Within HSE06, Zr2TiSi2 (space group P4/mbm, tetragonal) (remark: doubtful: it includes the strain energy of another functional's geometry) is found to have a formation energy from the elements of -0.93 eV atom⁻¹.
Within r2SCAN+D3(BJ), Nb2Sc5O12 (space group C2/m, monoclinic) is found to have a formation energy from the elements of -3.48 eV atom⁻¹.
Within PBEsol, CuGaSe2 (space group P3m1) is found to have a formation energy from the elements of -0.38 eV atom⁻¹. Experimentally, CuGaSe2 (I-42d) has a formation enthalpy of -316.6 kJ/mol.
Within r2SCAN+SOC, PdOsP (space group F-43m, cubic) is found to have a formation energy from the elements of -0.21 eV atom⁻¹.